Ba2Sr3InAl5 (10-10) surface (P-6m2), top layer Sr2InAl, then SrAl2 by r2SCAN meta-GGA => work function 2.99 eV
lacunar spinel GaTi4S8 (100) surface, top layer 2 S, then 2 S and 2 Ti by r2SCAN meta-GGA => work function 4.90 eV
Sr2Bi3 (100) surface (Pnna), top layer half a layer of Bi, then 2 Sr by r²SCAN+rVV10 => work function 2.96 eV
Ni2RhTe6 (P-31m), (2-1-12) surface, ending in 3 Te over Ni2Rh by r²SCAN+rVV10 => work function 5.06 eV